DFT results

crystal, symmetry, theory, result
cubic Na3AgCl3Br, No. 221, r2SCAN0, theoretical band gap 4.5 eV
tetragonal Cs2ZnCl2Br2, No. 139, DFT-PBEsol, formation energy per atom -1.6 eV/atom